{"compound": "B2 nickel monoaluminide", "space_group": "Pm-3m", "system": "(110)-oriented surface, 12.2 Å thick", "method": "DFT (LDA)", "density of states within about 0.2 eV of the Fermi level [states/eV per atom]": 0.438}
{"compound": "B32 lithium aluminide", "system": "(110)-oriented surface, 20.2 Å thick", "method": "DFT-PBE", "density of states within about 0.2 eV of the Fermi level [states/eV per atom]": 0.184}